Relaxed structures from a DFT study of these cases:
- H2 adsorbed on a full inhibitor layer of butanoic acid (bound by nPrCOOH → C4H7O2* + ½ H2; 5.6 per nm²) on bare TiN(100)
- the reaction C4H7O2* + H2 → nPrCOOH + H* at a full inhibitor layer of butanoic acid (bound by nPrCOOH → C4H7O2* + ½ H2; 5.6 per nm²) on bare TiN(100)

They can include metastable forms and reference structures, such as a clean host or a free molecule. Learned potentials proposed many of the starting structures, and made any amorphous part.

A slab (C40H70N80O20Ti80), relaxed in r2SCAN+rVV10 with the first 80 atoms held:
290
Lattice="13.3585 0 0 0 13.3585 0 0 0 30" pbc="T T F"
N 0 0 6
N 6.679 0 6
Ti 4.676 0.668 6
Ti 11.355 0.668 6
N 2.672 1.336 6
N 9.351 1.336 6
Ti 0.668 2.004 6
Ti 7.347 2.004 6
N 5.343 2.672 6
N 12.023 2.672 6
Ti 3.34 3.34 6
Ti 10.019 3.34 6
N 1.336 4.008 6
N 8.015 4.008 6
Ti 6.011 4.676 6
Ti 12.691 4.676 6
N 4.008 5.343 6
N 10.687 5.343 6
Ti 2.004 6.011 6
Ti 8.683 6.011 6
N 0 6.679 6
N 6.679 6.679 6
Ti 4.676 7.347 6
Ti 11.355 7.347 6
N 2.672 8.015 6
N 9.351 8.015 6
Ti 0.668 8.683 6
Ti 7.347 8.683 6
N 5.343 9.351 6
N 12.023 9.351 6
Ti 3.34 10.019 6
Ti 10.019 10.019 6
N 1.336 10.687 6
N 8.015 10.687 6
Ti 6.011 11.355 6
Ti 12.691 11.355 6
N 4.008 12.023 6
N 10.687 12.023 6
Ti 2.004 12.691 6
Ti 8.683 12.691 6
Ti 0 0 8.112
Ti 6.679 0 8.112
N 4.676 0.668 8.112
N 11.355 0.668 8.112
Ti 2.672 1.336 8.112
Ti 9.351 1.336 8.112
N 0.668 2.004 8.112
N 7.347 2.004 8.112
Ti 5.343 2.672 8.112
Ti 12.023 2.672 8.112
N 3.34 3.34 8.112
N 10.019 3.34 8.112
Ti 1.336 4.008 8.112
Ti 8.015 4.008 8.112
N 6.011 4.676 8.112
N 12.691 4.676 8.112
Ti 4.008 5.343 8.112
Ti 10.687 5.343 8.112
N 2.004 6.011 8.112
N 8.683 6.011 8.112
Ti 0 6.679 8.112
Ti 6.679 6.679 8.112
N 4.676 7.347 8.112
N 11.355 7.347 8.112
Ti 2.672 8.015 8.112
Ti 9.351 8.015 8.112
N 0.668 8.683 8.112
N 7.347 8.683 8.112
Ti 5.343 9.351 8.112
Ti 12.023 9.351 8.112
N 3.34 10.019 8.112
N 10.019 10.019 8.112
Ti 1.336 10.687 8.112
Ti 8.015 10.687 8.112
N 6.011 11.355 8.112
N 12.691 11.355 8.112
Ti 4.008 12.023 8.112
Ti 10.687 12.023 8.112
N 2.004 12.691 8.112
N 8.683 12.691 8.112
Ti 4.676 0.663 10.229
Ti 11.354 0.674 10.225
Ti 0.672 2.01 10.23
Ti 7.337 1.993 10.224
Ti 3.342 3.341 10.221
Ti 10.015 3.339 10.217
Ti 6.011 4.67 10.242
Ti 12.698 4.686 10.221
Ti 2.005 6.016 10.223
Ti 8.683 6.006 10.229
Ti 4.687 7.336 10.228
Ti 11.35 7.35 10.225
N 2.675 8.016 10.242
Ti 0.664 8.688 10.218
Ti 7.348 8.679 10.23
Ti 3.342 10.021 10.207
Ti 10.02 10.02 10.237
N 1.334 10.693 10.247
Ti 6.01 11.347 10.225
Ti 12.686 11.358 10.225
Ti 1.996 12.702 10.219
Ti 8.689 12.689 10.227
N 13.355 0.007 10.256
N 2.672 1.339 10.259
N 9.346 1.335 10.254
N 5.342 2.668 10.259
N 12.025 2.678 10.25
N 1.338 4.012 10.252
N 8.01 4.002 10.255
N 4.01 5.342 10.261
N 10.689 5.343 10.256
N -0.001 6.688 10.258
N 6.684 6.673 10.266
N 9.35 8.014 10.26
N 5.343 9.344 10.26
N 12.02 9.353 10.256
N 8.016 10.685 10.251
N 4.004 12.023 10.25
N 10.689 12.025 10.261
N 6.68 13.349 10.262
N 10.018 3.339 12.244
N 3.339 10.022 12.232
N 4.684 0.628 12.292
N 11.342 0.704 12.293
N 7.318 1.976 12.294
N 3.341 3.342 12.25
N 12.72 4.702 12.283
N 8.698 5.976 12.293
N 1.993 6.051 12.289
N 4.693 7.317 12.3
N 11.335 7.336 12.288
Ti 2.67 8.026 12.338
N 0.694 8.705 12.292
N 7.335 8.697 12.299
Ti 1.336 10.692 12.345
N 5.978 11.33 12.294
N 12.704 11.339 12.292
N 1.987 12.724 12.281
N 8.707 12.703 12.299
Ti 13.356 0.021 12.371
Ti 2.666 1.35 12.377
Ti 9.341 1.346 12.362
N 0.671 2.016 12.357
Ti 5.343 2.653 12.37
Ti 12.025 2.677 12.351
Ti 1.333 4.031 12.357
Ti 8.005 3.991 12.367
N 6.01 4.662 12.375
Ti 4.01 5.338 12.375
Ti 10.691 5.329 12.362
Ti 0.007 6.713 12.375
Ti 6.694 6.667 12.385
Ti 9.349 8.016 12.376
Ti 5.33 9.344 12.372
Ti 12.025 9.356 12.369
N 10.02 10.02 12.363
Ti 8.025 10.678 12.351
Ti 3.993 12.016 12.354
Ti 10.697 12.035 12.377
Ti 6.678 13.322 12.381
O 2.963 8.157 14.325
O 7.841 10.936 14.334
O 3.037 1.466 14.385
O 9.176 1.676 14.383
O 5.089 2.377 14.408
O 11.933 3.015 14.362
O 8.179 3.691 14.38
O 1.618 4.217 14.362
O 10.937 5.028 14.4
O 3.662 5.153 14.418
O 7.087 6.765 14.424
O 13.174 7.043 14.423
O 9.095 7.775 14.377
O 12.158 9.047 14.379
O 4.993 9.119 14.43
O 1.629 10.878 14.359
O 3.644 11.874 14.384
O 11.043 12.219 14.395
O 6.791 12.921 14.424
O 13.052 13.228 14.379
C 4.138 1.749 14.95
C 11.611 4.095 14.931
C 4.029 8.474 14.934
C 2.599 11.433 14.946
C 8.712 2.7 14.959
C 2.643 4.651 14.968
C 8.176 7.12 14.957
C 12.562 8.005 14.973
C 7.243 11.861 14.951
C 12.067 12.688 14.965
H 12.96 5.006 16.18
H 4.748 7.026 16.169
H 4.123 0.166 16.26
C 12.125 4.312 16.327
H 9.303 5.983 16.264
C 4.136 7.922 16.324
H 6.402 1.059 16.395
C 4.292 1.241 16.359
H 0.037 2.598 16.449
C 8.477 6.7 16.372
C 12.207 7.889 16.435
C 2.486 11.604 16.438
C 7.039 11.638 16.425
C 8.832 2.791 16.459
C 2.597 4.528 16.471
H 11.391 7.156 16.462
H 7.432 9.538 16.503
H 11.009 10.8 16.524
C 12.155 12.592 16.467
H 6.942 5.226 16.569
H 3.142 7.571 16.612
H 5.958 11.511 16.564
H 1.992 12.573 16.594
H 10.132 1.112 16.671
H 2.041 3.611 16.685
H 9.568 3.581 16.656
H 4.617 3.867 16.66
H 0.709 10.434 16.746
H 8.847 10.516 16.676
H 13.155 12.215 16.692
H 7.887 3.178 16.844
H 1.966 5.347 16.835
H 11.787 8.841 16.763
H 12.141 0.255 16.862
H 11.377 4.86 16.909
H 8.897 7.564 16.897
H 2.189 9.54 16.886
H 3.491 11.704 16.856
H 8.461 0.755 16.975
C 5.624 1.465 17.045
H 3.449 1.616 16.95
C 12.602 3.061 17.042
H 0.421 6.535 16.968
C 7.803 10.447 16.98
H 10.116 12.218 16.999
H 7.299 12.553 16.959
H 11.788 2.334 17.068
H 5.839 2.53 17.147
H 4.386 5.513 17.141
C 7.33 6.074 17.14
C 1.726 10.494 17.142
C 11.086 11.725 17.101
C 9.234 1.505 17.151
C 3.933 4.527 17.191
H 6.514 6.795 17.21
H 5.818 8.892 17.225
C 13.326 7.443 17.365
H 0.756 8.194 17.373
C 4.753 8.784 17.412
H 4.335 9.793 17.381
C 5.647 0.805 18.419
H 5.394 13.102 18.354
C 13.071 3.355 18.461
H 0.526 4.085 18.47
H 8.578 4.936 18.509
C 7.753 5.653 18.541
C 7.694 10.373 18.495
C 9.453 1.696 18.645
C 3.783 4.117 18.648
C 11.376 11.418 18.563
H 3.309 3.136 18.742
C 1.721 10.69 18.65
H 12.306 10.854 18.667
H 10.285 2.378 18.838
H 12.05 6.432 18.799
C 12.819 7.208 18.781
C 4.515 8.172 18.788
H 6.651 10.343 18.821
H 6.63 0.88 18.888
H 4.953 7.173 18.858
H 8.192 9.486 18.895
H 1.243 11.634 18.923
H 0.071 2.451 18.958
H 3.443 8.075 18.988
H 2.741 10.713 19.045
H 10.577 10.825 19.012
H 8.152 11.251 18.96
H 9.677 0.748 19.14
H 4.922 1.272 19.091
H 8.567 2.122 19.123
H 12.261 3.768 19.068
H 6.93 5.185 19.086
H 8.09 6.514 19.125
H 4.75 4.068 19.153
H 3.159 4.831 19.194
H 12.376 8.119 19.193
H 1.186 9.886 19.161
H 11.483 12.334 19.151
H 0.266 6.895 19.45
H 4.95 8.781 19.582

A slab (C40H72N80O20Ti80), relaxed in r2SCAN+rVV10 with the first 80 atoms held:
292
Lattice="13.3585 0 0 0 13.3585 0 0 0 30" pbc="T T F"
N 0 0 6
N 6.679 0 6
Ti 4.676 0.668 6
Ti 11.355 0.668 6
N 2.672 1.336 6
N 9.351 1.336 6
Ti 0.668 2.004 6
Ti 7.347 2.004 6
N 5.343 2.672 6
N 12.023 2.672 6
Ti 3.34 3.34 6
Ti 10.019 3.34 6
N 1.336 4.008 6
N 8.015 4.008 6
Ti 6.011 4.676 6
Ti 12.691 4.676 6
N 4.008 5.343 6
N 10.687 5.343 6
Ti 2.004 6.011 6
Ti 8.683 6.011 6
N 0 6.679 6
N 6.679 6.679 6
Ti 4.676 7.347 6
Ti 11.355 7.347 6
N 2.672 8.015 6
N 9.351 8.015 6
Ti 0.668 8.683 6
Ti 7.347 8.683 6
N 5.343 9.351 6
N 12.023 9.351 6
Ti 3.34 10.019 6
Ti 10.019 10.019 6
N 1.336 10.687 6
N 8.015 10.687 6
Ti 6.011 11.355 6
Ti 12.691 11.355 6
N 4.008 12.023 6
N 10.687 12.023 6
Ti 2.004 12.691 6
Ti 8.683 12.691 6
Ti 0 0 8.112
Ti 6.679 0 8.112
N 4.676 0.668 8.112
N 11.355 0.668 8.112
Ti 2.672 1.336 8.112
Ti 9.351 1.336 8.112
N 0.668 2.004 8.112
N 7.347 2.004 8.112
Ti 5.343 2.672 8.112
Ti 12.023 2.672 8.112
N 3.34 3.34 8.112
N 10.019 3.34 8.112
Ti 1.336 4.008 8.112
Ti 8.015 4.008 8.112
N 6.011 4.676 8.112
N 12.691 4.676 8.112
Ti 4.008 5.343 8.112
Ti 10.687 5.343 8.112
N 2.004 6.011 8.112
N 8.683 6.011 8.112
Ti 0 6.679 8.112
Ti 6.679 6.679 8.112
N 4.676 7.347 8.112
N 11.355 7.347 8.112
Ti 2.672 8.015 8.112
Ti 9.351 8.015 8.112
N 0.668 8.683 8.112
N 7.347 8.683 8.112
Ti 5.343 9.351 8.112
Ti 12.023 9.351 8.112
N 3.34 10.019 8.112
N 10.019 10.019 8.112
Ti 1.336 10.687 8.112
Ti 8.015 10.687 8.112
N 6.011 11.355 8.112
N 12.691 11.355 8.112
Ti 4.008 12.023 8.112
Ti 10.687 12.023 8.112
N 2.004 12.691 8.112
N 8.683 12.691 8.112
Ti 4.676 0.662 10.228
Ti 11.354 0.673 10.224
Ti 0.671 2.009 10.23
Ti 7.338 1.993 10.224
Ti 3.343 3.341 10.22
Ti 10.015 3.339 10.216
Ti 6.011 4.67 10.242
Ti 12.697 4.687 10.222
Ti 2.004 6.016 10.223
Ti 8.682 6.006 10.229
Ti 4.687 7.335 10.228
Ti 11.349 7.35 10.226
N 2.676 8.015 10.242
Ti 0.666 8.689 10.218
Ti 7.348 8.678 10.23
Ti 3.343 10.02 10.207
Ti 10.02 10.019 10.238
N 1.335 10.693 10.247
Ti 6.01 11.347 10.226
Ti 12.686 11.357 10.225
Ti 1.996 12.702 10.219
Ti 8.689 12.689 10.227
N 13.355 0.006 10.256
N 2.672 1.339 10.258
N 9.348 1.335 10.254
N 5.342 2.668 10.259
N 12.026 2.678 10.251
N 1.337 4.012 10.252
N 8.01 4.001 10.256
N 4.009 5.342 10.262
N 10.689 5.343 10.255
N -0.001 6.688 10.26
N 6.683 6.673 10.265
N 9.349 8.014 10.261
N 5.344 9.344 10.26
N 12.021 9.353 10.256
N 8.017 10.684 10.252
N 4.004 12.023 10.25
N 10.688 12.024 10.262
N 6.679 13.349 10.262
N 10.018 3.339 12.244
N 3.339 10.023 12.233
N 4.684 0.628 12.291
N 11.342 0.703 12.293
N 7.319 1.976 12.293
N 3.341 3.342 12.25
N 12.719 4.701 12.283
N 1.993 6.05 12.289
N 8.698 5.975 12.292
N 4.692 7.317 12.3
N 11.335 7.337 12.291
Ti 2.672 8.026 12.339
N 0.694 8.704 12.292
N 7.334 8.697 12.3
Ti 1.336 10.692 12.345
N 5.978 11.331 12.294
N 12.704 11.339 12.292
N 1.988 12.723 12.281
N 8.707 12.703 12.299
Ti -0.001 0.021 12.371
Ti 2.667 1.35 12.376
Ti 9.341 1.344 12.361
N 0.671 2.015 12.356
Ti 5.343 2.653 12.371
Ti 12.025 2.676 12.352
Ti 1.333 4.03 12.358
Ti 8.005 3.991 12.368
N 6.009 4.661 12.375
Ti 4.009 5.336 12.377
Ti 10.691 5.328 12.361
Ti 0.006 6.714 12.378
Ti 6.692 6.667 12.385
Ti 9.348 8.014 12.379
Ti 5.332 9.345 12.372
Ti 12.024 9.355 12.37
N 10.02 10.019 12.364
Ti 8.025 10.679 12.353
Ti 3.991 12.016 12.355
Ti 10.699 12.036 12.379
Ti 6.677 13.323 12.381
O 2.967 8.157 14.325
O 7.838 10.941 14.338
O 3.035 1.464 14.381
O 9.178 1.673 14.378
O 5.087 2.376 14.405
O 11.932 3.013 14.366
O 8.181 3.687 14.382
O 1.616 4.217 14.363
O 10.932 5.026 14.392
O 3.658 5.155 14.419
O 7.083 6.762 14.42
O 13.175 7.046 14.431
O 9.091 7.771 14.382
O 4.998 9.117 14.429
O 12.164 9.052 14.376
O 1.631 10.876 14.357
O 3.645 11.873 14.385
O 11.048 12.218 14.398
O 6.789 12.925 14.422
O 13.056 13.229 14.376
C 4.134 1.752 14.949
C 11.608 4.096 14.928
C 4.037 8.467 14.931
C 2.605 11.423 14.947
C 8.715 2.695 14.958
C 2.635 4.664 14.97
C 8.171 7.115 14.957
C 12.571 8.015 14.977
C 7.239 11.866 14.952
C 12.075 12.686 14.965
H 12.982 4.994 16.145
H 4.751 6.998 16.139
H 4.083 0.19 16.29
C 12.125 4.334 16.316
H 9.316 6.006 16.277
C 4.153 7.899 16.314
H 6.389 1.051 16.393
C 4.279 1.262 16.364
C 8.462 6.69 16.374
C 12.221 7.923 16.442
C 2.5 11.567 16.443
C 7.025 11.644 16.424
H 0.013 2.608 16.539
C 8.839 2.777 16.458
C 2.576 4.574 16.475
H 6.977 5.162 16.515
H 11.368 7.233 16.477
H 7.452 9.552 16.51
H 10.996 10.814 16.529
C 12.176 12.583 16.465
H 3.159 7.555 16.609
H 5.944 11.498 16.552
H 2.002 12.529 16.621
H 10.154 1.109 16.657
H 9.569 3.57 16.662
H 1.976 3.69 16.708
H 4.565 3.83 16.685
H 0.729 10.382 16.729
H 8.849 10.554 16.695
H 13.17 12.184 16.677
H 7.892 3.154 16.849
H 1.986 5.434 16.815
H 11.847 8.896 16.763
H 2.213 9.491 16.841
H 12.187 0.246 16.864
H 8.485 0.73 16.937
H 3.449 1.671 16.95
H 11.395 4.927 16.877
H 8.839 7.564 16.917
H 3.507 11.664 16.856
C 5.618 1.474 17.041
H 0.342 6.482 17.016
C 7.803 10.468 16.989
H 10.137 12.245 17.024
H 7.262 12.565 16.959
C 9.248 1.485 17.135
H 11.738 2.381 17.105
H 5.847 2.537 17.128
C 12.561 3.099 17.085
H 4.406 5.491 17.137
C 7.321 6.015 17.107
C 1.747 10.436 17.124
C 11.098 11.734 17.111
C 3.908 4.527 17.201
H 6.477 6.704 17.162
H 5.857 8.833 17.213
C 13.313 7.431 17.381
H 0.794 8.127 17.362
C 4.791 8.741 17.405
H 4.389 9.757 17.385
C 5.636 0.831 18.423
H 5.361 13.133 18.372
C 12.974 3.447 18.509
H 0.461 4.14 18.522
H 8.583 4.92 18.498
C 7.718 5.589 18.514
C 7.68 10.394 18.503
H 1.543 0.901 18.581
C 9.451 1.652 18.633
C 1.743 10.593 18.637
C 11.402 11.415 18.567
C 3.734 4.145 18.663
H 12.321 10.83 18.654
H 10.275 2.336 18.849
H 3.221 3.185 18.768
H 11.973 6.557 18.844
H 4.977 7.117 18.841
C 12.796 7.276 18.804
C 4.552 8.122 18.778
H 6.635 10.354 18.819
H 6.623 0.891 18.886
H 8.184 9.512 18.908
H 1.244 11.517 18.936
H 12.154 3.93 19.047
H 6.904 5.065 19.019
H 3.481 8.038 18.983
H 2.763 10.628 19.03
H 10.597 10.837 19.025
H 8.126 11.276 18.972
H 2.051 0.693 19.081
H 9.675 0.697 19.114
H 4.925 1.322 19.092
H 8.557 2.064 19.11
H 13.261 2.56 19.075
H 7.985 6.455 19.126
H 1.228 9.762 19.126
H 4.696 4.064 19.174
H 3.138 4.892 19.195
H 12.421 8.227 19.191
H 11.539 12.326 19.156
H 0.22 6.924 19.48
H 4.999 8.721 19.574

A slab (C40H72N80O20Ti80), relaxed in r2SCAN+rVV10 with the first 80 atoms held:
292
Lattice="13.3585 0 0 0 13.3585 0 0 0 30" pbc="T T F"
N 0 0 6
N 6.679 0 6
Ti 4.676 0.668 6
Ti 11.355 0.668 6
N 2.672 1.336 6
N 9.351 1.336 6
Ti 0.668 2.004 6
Ti 7.347 2.004 6
N 5.343 2.672 6
N 12.023 2.672 6
Ti 3.34 3.34 6
Ti 10.019 3.34 6
N 1.336 4.008 6
N 8.015 4.008 6
Ti 6.011 4.676 6
Ti 12.691 4.676 6
N 4.008 5.343 6
N 10.687 5.343 6
Ti 2.004 6.011 6
Ti 8.683 6.011 6
N 0 6.679 6
N 6.679 6.679 6
Ti 4.676 7.347 6
Ti 11.355 7.347 6
N 2.672 8.015 6
N 9.351 8.015 6
Ti 0.668 8.683 6
Ti 7.347 8.683 6
N 5.343 9.351 6
N 12.023 9.351 6
Ti 3.34 10.019 6
Ti 10.019 10.019 6
N 1.336 10.687 6
N 8.015 10.687 6
Ti 6.011 11.355 6
Ti 12.691 11.355 6
N 4.008 12.023 6
N 10.687 12.023 6
Ti 2.004 12.691 6
Ti 8.683 12.691 6
Ti 0 0 8.112
Ti 6.679 0 8.112
N 4.676 0.668 8.112
N 11.355 0.668 8.112
Ti 2.672 1.336 8.112
Ti 9.351 1.336 8.112
N 0.668 2.004 8.112
N 7.347 2.004 8.112
Ti 5.343 2.672 8.112
Ti 12.023 2.672 8.112
N 3.34 3.34 8.112
N 10.019 3.34 8.112
Ti 1.336 4.008 8.112
Ti 8.015 4.008 8.112
N 6.011 4.676 8.112
N 12.691 4.676 8.112
Ti 4.008 5.343 8.112
Ti 10.687 5.343 8.112
N 2.004 6.011 8.112
N 8.683 6.011 8.112
Ti 0 6.679 8.112
Ti 6.679 6.679 8.112
N 4.676 7.347 8.112
N 11.355 7.347 8.112
Ti 2.672 8.015 8.112
Ti 9.351 8.015 8.112
N 0.668 8.683 8.112
N 7.347 8.683 8.112
Ti 5.343 9.351 8.112
Ti 12.023 9.351 8.112
N 3.34 10.019 8.112
N 10.019 10.019 8.112
Ti 1.336 10.687 8.112
Ti 8.015 10.687 8.112
N 6.011 11.355 8.112
N 12.691 11.355 8.112
Ti 4.008 12.023 8.112
Ti 10.687 12.023 8.112
N 2.004 12.691 8.112
N 8.683 12.691 8.112
Ti 4.675 0.664 10.227
Ti 11.355 0.672 10.224
Ti 0.672 2.007 10.229
Ti 7.338 1.994 10.222
N 12.026 2.677 10.25
Ti 3.343 3.341 10.221
Ti 10.016 3.34 10.217
N 1.337 4.012 10.25
Ti 6.011 4.669 10.243
Ti 12.696 4.686 10.219
Ti 2.005 6.016 10.222
Ti 8.683 6.006 10.231
Ti 4.687 7.335 10.229
Ti 11.348 7.35 10.227
N 2.676 8.015 10.242
Ti 0.665 8.69 10.22
Ti 7.349 8.678 10.231
Ti 3.342 10.02 10.206
Ti 10.02 10.018 10.241
N 1.335 10.693 10.25
Ti 6.01 11.347 10.225
Ti 12.687 11.357 10.227
N 4.004 12.023 10.248
Ti 1.996 12.702 10.22
Ti 8.691 12.688 10.225
N 13.355 0.005 10.257
N 2.672 1.339 10.26
N 9.348 1.335 10.252
N 5.342 2.668 10.258
N 8.01 4.002 10.257
N 4.009 5.342 10.264
N 10.688 5.343 10.257
N -0.001 6.688 10.256
N 6.683 6.673 10.265
N 9.349 8.014 10.264
N 5.344 9.344 10.259
N 12.021 9.353 10.259
N 8.017 10.684 10.253
N 10.689 12.023 10.262
N 6.68 13.349 10.259
N 10.019 3.34 12.245
N 3.34 10.023 12.232
N 4.684 0.63 12.288
N 11.343 0.702 12.291
N 7.319 1.976 12.29
Ti 12.023 2.677 12.349
N 3.34 3.342 12.251
N 12.718 4.701 12.28
N 1.994 6.049 12.288
N 8.698 5.974 12.294
N 4.691 7.316 12.3
N 11.334 7.336 12.29
Ti 2.672 8.026 12.339
N 0.694 8.705 12.294
N 7.334 8.698 12.3
N 5.979 11.331 12.292
N 12.705 11.338 12.295
Ti 3.994 12.015 12.349
N 1.989 12.724 12.284
N 8.707 12.703 12.297
Ti -0.001 0.022 12.373
Ti 9.342 1.342 12.357
Ti 2.67 1.351 12.379
N 0.672 2.015 12.355
Ti 5.345 2.657 12.369
Ti 1.329 4.029 12.354
Ti 8.009 3.989 12.371
N 6.009 4.661 12.377
Ti 4.003 5.335 12.38
Ti 10.693 5.329 12.366
Ti 0.008 6.712 12.37
Ti 6.688 6.664 12.382
Ti 9.345 8.014 12.384
Ti 5.334 9.346 12.37
Ti 12.023 9.352 12.374
N 10.02 10.018 12.368
Ti 1.338 10.693 12.35
Ti 8.025 10.682 12.356
Ti 10.699 12.035 12.378
Ti 6.677 13.327 12.375
O 2.969 8.16 14.323
O 7.832 10.955 14.342
O 3.053 1.464 14.393
O 9.181 1.66 14.369
O 5.101 2.385 14.401
O 11.931 3.015 14.356
O 8.189 3.675 14.389
O 1.599 4.203 14.352
O 10.947 5.033 14.406
O 3.648 5.125 14.436
O 7.069 6.761 14.412
O 13.187 7.036 14.403
O 9.079 7.767 14.39
O 12.166 9.038 14.391
O 5.001 9.119 14.425
O 1.646 10.884 14.371
O 3.663 11.875 14.375
O 11.048 12.21 14.397
O 6.786 12.943 14.409
O 13.053 13.225 14.38
C 4.16 1.743 14.947
C 11.616 4.093 14.932
C 4.041 8.468 14.926
C 2.623 11.438 14.948
C 7.232 11.886 14.947
C 8.725 2.68 14.958
C 2.634 4.599 14.97
C 8.151 7.118 14.96
C 12.605 8.005 14.974
C 12.08 12.665 14.965
H 4.712 6.967 16.115
H 4.291 0.121 16.191
H 12.953 5.004 16.203
C 4.353 1.202 16.338
C 12.132 4.291 16.331
H 9.332 6.117 16.345
C 4.157 7.893 16.305
H 6.469 1.167 16.408
H 0.074 2.598 16.397
H 7.07 5.052 16.422
C 8.41 6.71 16.389
C 2.534 11.617 16.442
C 7.008 11.685 16.418
C 8.864 2.748 16.457
C 2.587 4.363 16.46
C 12.36 7.896 16.459
H 7.434 9.599 16.526
H 10.984 10.767 16.503
H 5.925 11.543 16.538
C 12.199 12.516 16.46
H 10.201 1.091 16.599
H 2.207 3.343 16.578
H 11.522 7.193 16.556
H 3.155 7.585 16.612
H 13.185 12.083 16.639
H 2.021 12.575 16.601
H 9.577 3.555 16.662
H 4.684 4.058 16.728
H 0.615 6.528 16.746
H 8.825 10.601 16.748
H 12.008 8.861 16.828
H 0.806 10.381 16.771
H 3.543 11.739 16.84
H 12.246 0.164 16.892
H 8.548 0.693 16.938
H 3.476 1.467 16.939
H 7.914 3.097 16.866
H 11.377 4.811 16.93
H 1.791 5.003 16.855
H 2.327 9.558 16.933
H 7.241 12.615 16.939
C 5.655 1.524 17.042
H 11.829 2.283 16.996
C 12.63 3.024 17.005
C 7.296 5.919 17.048
H 8.666 7.613 16.956
C 7.772 10.516 17.011
H 10.161 12.21 17.03
C 9.31 1.456 17.111
H 5.793 2.602 17.134
H 6.387 6.521 17.063
C 11.111 11.676 17.099
C 3.865 4.554 17.25
H 5.918 8.723 17.199
C 1.818 10.493 17.168
H 4.128 5.607 17.278
C 0.194 7.391 17.261
H 0.977 8.149 17.25
C 4.846 8.704 17.388
H 4.513 9.745 17.352
C 5.706 0.882 18.424
C 13.092 3.263 18.436
H 5.504 13.168 18.372
H 0.553 3.983 18.478
H 8.59 4.945 18.5
C 7.649 5.502 18.469
C 7.601 10.452 18.522
C 11.417 11.327 18.548
C 9.564 1.617 18.602
H 12.314 10.705 18.621
H 3.4 3 18.699
C 3.715 4.046 18.677
H 12.414 6.279 18.736
C 13.191 7.046 18.697
C 1.802 10.715 18.672
H 10.388 2.31 18.79
C 4.569 8.122 18.77
H 6.545 10.44 18.803
H 6.684 1.01 18.893
H 0.08 2.338 18.901
H 6.874 4.865 18.901
H 4.944 7.099 18.852
H 8.069 9.562 18.948
H 1.28 11.641 18.928
H 3.494 8.096 18.972
H 10.593 10.778 19.008
H 8.052 11.328 18.999
H 9.82 0.663 19.069
H 4.96 1.321 19.09
H 8.685 2.014 19.115
H 12.282 3.661 19.054
H 7.763 6.374 19.119
H 10.19 8.116 19.098
H 2.82 10.791 19.065
H 11.596 12.225 19.147
H 4.649 4.125 19.235
H 2.958 4.623 19.217
H 0.699 6.672 19.248
H 12.813 7.923 19.229
H 1.305 9.896 19.196
H 5.044 8.711 19.557
H 10.025 7.788 19.743
